formula, system, method, remark, "lowest single-hop barrier (charge 0, H moves among the metals) [eV]", "lowest single-hop barrier (charge 0, from two H on metals to one H on metal and a hydroxyl) [eV]", "lowest single-hop barrier (charge 0, from two H on metals to H2) [eV]"
oxygen vacancy occupied by two hydrogen atoms in low-density amorphous InGaZnO₄ (5.24 g/cm³), average over sites, DD-PBE0, a learned potential made the glass; not checked against measurements, 0.79, 1.77, 1.47